Computed values

- vacancy-compensated Ba-doped Pca2₁ Hf0.5Zr0.5O2, Ba on 6.25% of cation sites and vacancies on 3.12% of O sites, ε = +2% (biaxial), (001) film, Hf15Zr15Ba2O62 SQS supercell, uniform P reversal, oxygen moving across the cation planes via a Pbcm structure: r2SCAN+rVV10 mean travel of the anions relative to the cations 0.693 Å, effective charge of an anion over its travel -2.10 e
- luzonite-type Ga0.75Al0.25As, Mn_Al defect, alloy with ordered site occupancies: hybrid DFT (HSE06) (remark: this method missed its lab check) highest stable charge 0.00 e, lowest stable charge -1 e